Within HSE06, TaCu₃ (P6₃/mmc, #194) is found to have a lowest ω_opt(Γ) (< 0 if imaginary) of -48.87 cm-1.

Within vdW-DF3-opt1, Ti4RuFe3 (I4/mmm) (-2.25% biaxial strain in the (001) plane) is found to have a density of electronic states g(E) within roughly 0.4 eV on either side of the Fermi level of 0.475 states/eV per atom, an energy relative to the unstrained structure of 19.17 meV per atom and a ⟨σ_∥⟩ (tension positive) of -10.92 GPa.